## decomposition of surface-bound SiIOCH(CH3)2 to surface-bound CH3CH(CH3)O and SiI on silicon-terminated C54-TiSi2(111)
optB88-vdW//rev-vdW-DF2 results
remark: the same calculation in rev-vdW-DF2 missed its lab check
activation barrier from the adsorbed reactant: 0.71 eV

## the gas-phase dissociative electron attachment e⁻ + RuCl2Br → RuClBr⁻ + Cl
B2GP-PLYP-D3(BJ)//ωB97X-D3(BJ) results
remark: not checked against measurements
thermochemical threshold energy at 0 K: -0.21 eV

## zinc blende Al0.75Sc0.25N doped with 8.33% In on the cation sites, stress-free, Al32Sc12In4N48 SQS supercell, one configuration
HSE06 on r2SCAN+rVV10 geometries results
remark: not checked against measurements
energy relative to the wurtzite phase: 95.1 meV per formula unit

## low quartz (SiO2), Hf–vacancy defect pair (Hf_Si–V_O), charge -1, spin 1/2, about C1 symmetry, nucleus: O with 2 Si at 1.61 to 1.62 Å, 3.5 Å from the atom with the most spin
PBEsol on HSE06 geometries results
remark: a lower, rearranged state exists
isotropic ¹⁷O hyperfine coupling a: -27.0 MHz
axial ¹⁷O hyperfine coupling b (A∥ = a + 2b): -0.87 MHz
quadrupole coupling eQVzz/h of ¹⁷O: -5.09 MHz
net spin on the atom (in its Voronoi cell): 0.040 electrons

## an isolated pair of neutral Mn and Cu atoms, lowest electronic state found, head-on collision, by centre-of-mass energy
scalar-relativistic MP2 results
remark: not checked against measurements
distance of closest approach (at 1 eV): 1.822 Å
distance of closest approach (at 3 eV): 1.682 Å
distance of closest approach (at 10 eV): 1.452 Å
distance of closest approach (at 30 eV): 1.203 Å
distance of closest approach (at 300 eV): 0.724 Å
distance of closest approach (at 3000 eV): 0.3698 Å

## hydroxylated monoclinic HfO2(001), with 7.6 bridging OH per nm², O atom (in C2H3O2; bonded to C, and to Hf of the surface) of reacted acetic acid (split into C2H3O2 (on Hf) and H (on O)), coverage 0.95 per nm²
r2SCAN ΔSCF on r2SCAN+rVV10 geometries results
remark: not checked against measurements; other products may be lower
core-level O 1s binding-energy shift (relative to O bonded to C in gaseous AcOH): -1.42 eV
initial-state part of the O 1s shift (relative to O bonded to C in gaseous AcOH): 0.38 eV
final-state (screening) part of the O 1s shift (relative to O bonded to C in gaseous AcOH): -1.80 eV

## H2O adsorbed on hydroxylated wurtzite ZnO(0001) with 5.6 bridging OH per nm², molecular adsorbate, areal density 0.92 nm⁻²
r2SCAN+rVV10 results
remark: not checked against measurements; the slab has an unscreened polarization field; a bond of the surface opens
adsorption energy (negative if bound): -1.16 eV

## diamond (C), H at an interstitial site (H_i), spin state with total moment 1 μB for defect charge 0 and 0 μB for defect charge -1
DD-r2SCAN results
remark: such values missed their lab check
emission width at 0 K (electron capture at charge 0): 0.29 eV
emission width at 0 K (hole capture at charge -1): 0.27 eV

## amorphous Al2O3 film surface with an areal OH density of 7.2/nm², Mo(C6H6)2 adsorbed on a full inhibitor layer of aniline (bound by aniline + OH* → C6H6N* + H2O; 4.5 per nm²), 1.11 nm² periodic slab model
optB88-vdW//r2SCAN+rVV10 results
remark: not checked against measurements; a structure isn't fully relaxed; one patch of a glass that a learned potential made; the slab has a lower form
molecular adsorption energy (negative if bound): -0.72 eV

## single Pb atom on defective monolayer h-BN (free-standing, single N vacancy)
r2SCAN+rVV10 results
remark: not checked against measurements
barrier to pass through the sheet from where it lands (from above): 6.52 eV
barrier to pass through the sheet from where it lands (from below): 6.52 eV

## amorphous Ta2O5 film surface with an areal OH density of 4.7/nm², reaction [C5H7O2]* + MoCl5 → Cl* + [C5H7O2]MoCl4* at a full inhibitor layer of acetylacetone (enol) (bound by Hacac + OH* → C5H7O2* + H2O; 3.1 per nm²), surface cell area 1.27 nm², p = 10 Pa
transition-state theory on optB88-vdW//r2SCAN+rVV10 results
remark: not checked against measurements; a higher saddle may lie on the way; an unconfirmed saddle; one patch of a glass that a learned potential made; the slab has a lower form; with estimated vibrations
log10 of the rate constant of the reaction from the adsorbed state in s⁻¹ (400 °C): 1.9

## a-InGaZnO (In:Ga:Zn = 1:3:2), O atom (bonded to 2 Ga and 1 Zn; 2.75 Å from the defect) at an O vacancy holding one H (charge -1; as H on metal; the missing O was bonded to 1 In, 1 Ga and 2 Zn; nearest metals Ga at 1.5 Å, Zn at 1.9 Å, Zn at 2.6 Å, In at 2.7 Å and Ga at 3.6 Å)
HSE06 on r2SCAN geometries results
remark: such values missed their lab check; a learned potential made the glass; it may ionize in a larger cell; metals trap two of the electrons, and in HSE06 such forms are almost never as stable as charge +1; the sign means little, as η is near 1
quadrupole coupling C_Q of ¹⁷O: 4.54 MHz

## CH3CC* dissociation into CH3C* and C* on the Ru/Si-terminated (110) surface of CsCl-type RuSi
harmonic transition-state theory on RPBE//rev-vdW-DF2 results
remark: a much lower path may exist
log10 of the forward rate constant in s⁻¹ (200 °C): -6.5
log10 of the forward rate constant in s⁻¹ (300 °C): -3.2
log10 of the forward rate constant in s⁻¹ (400 °C): -0.9
log10 of the backward rate constant in s⁻¹ (300 °C, per site at unit coverages): 4.9

## gaseous cyclo[C(CO)CHCHCHCH]
PBE0-D3(BJ) results
C-O distance: 1.15 Å
shortest C-C distance: 1.320 Å
longest C-C distance: 1.45 Å
C-H distance: 1.08 Å

## loss of CO from Ir(CO)(PF3) to give Ir(PF3) in the gas phase
B2GP-PLYP-D3(BJ)//ωB97X-D3(BJ) results
remark: not checked against measurements
bond dissociation energy at 0 K: 2.06 eV

## rearranged configuration of a-Si3N4 with surface NH2 and NH after HF adsorption at 0.9 molecules/nm², in-plane supercell area: 1.16 nm2
r2SCAN+rVV10 results
remark: a rebuilt layer, which a real surface needn't reach; from a provisional projection; one patch of a glass that a learned potential made
mean H-N ICOHP (added H bonded to 1 N): -9.53 eV
mean H-N bond order ICOBI (added H bonded to 1 N): 0.79